{"formula": "beta-Ga₂O₃", "case": "Ca_{Ga}–Va_{Ga}", "xc": "PBE0", "remark": "Ca_Ga–v_Ga(-4) may not be converged; Ca_Ga–v_Ga can rearrange into a lower defect; v_Ga can rearrange into a lower defect", "association energy for (Ca_{Ga}–Va_{Ga})⁻⁴ from Ca_{Ga}⁻¹ + Va_{Ga}⁻³ (positive = bound) [eV]": -0.61}
{"formula": "diamond-cubic Ge", "sg": "Fd3̄m", "case": "Bi_{Ge}–Oᵢ", "xc": "DFT-HSE06", "remark": "the host may rearrange around Bi_Ge–O_i(-1)", "association energy for EF at the CBM (positive = bound) [eV]": 0.00}
{"formula": "beta-Si₃N₄", "sg": "P6₃/m", "case": "Ti_{Si}–Hᵢ", "xc": "PBE0", "remark": "some electrons of Ti_Si–H_i(-3) may be the host's own", "association energy for (Ti_{Si}–Hᵢ)⁻³ from Ti_{Si}⁻² + Hᵢ⁻¹ (positive = bound) [eV]": -0.27}
{"formula": "cuprite Cu₂O", "case": "Va_{O}–Hᵢ", "xc": "DFT-r2SCAN", "remark": "the host may rearrange around H_i(-1)", "association energy for (Va_{O}–Hᵢ)⁻¹ from Va_{O}⁰ + Hᵢ⁻¹ (positive = bound) [eV]": 0.46}
{"formula": "baddeleyite-type HfO₂", "case": "S_{O}–Sn_{Hf}", "xc": "DFT-HSE06", "remark": "S_O–Sn_Hf(+8) has rearranged away from the named sites; the host may rearrange around S_O–Sn_Hf(+8); S_O–Sn_Hf(+8) may not be converged; S_O(+8) may not be converged; a level of S_O–Sn_Hf may be missing", "association energy for Fermi level at the host's own trapped hole's level (positive = bound) [eV]": -0.01}
{"formula": "monoclinic ZrO₂", "case": "Sr_{Zr}–Fᵢ", "xc": "DFT-HSE06", "remark": "Sr_Zr–F_i(-1) can rearrange into a lower defect; the host may rearrange around Sr_Zr–F_i(-1); Sr_Zr–F_i can rearrange into a lower defect; the host may rearrange around Sr_Zr(0); F_i can rearrange into a lower defect", "association energy for (Sr_{Zr}–Fᵢ)⁻¹ from Sr_{Zr}⁰ + Fᵢ⁻¹ (positive = bound) [eV]": 2.28}
{"formula": "zinc-blende Si₀.₅Ge₀.₅", "case": "P_{Si}–Oᵢ, an ordered alloy", "xc": "DFT-HSE06", "remark": "P_Si–O_i(+1) can rearrange into a lower defect; P_Si(+1) can rearrange into a lower defect", "association energy for (P_{Si}–Oᵢ)⁺¹ from P_{Si}⁺¹ + Oᵢ⁰ (positive = bound) [eV]": 0.16}
{"formula": "wurtzite GaN", "sg": "P6₃mc", "case": "O_{N}–Hᵢ", "xc": "DFT-HSE06", "association energy for EF at the VBM (positive = bound) [eV]": -0.52, "association energy for EF at midgap (positive = bound) [eV]": -0.52, "association energy for EF at the CBM (positive = bound) [eV]": 0.96, "association energy for neutral pair from neutral constituents (positive = bound) [eV]": 1.70}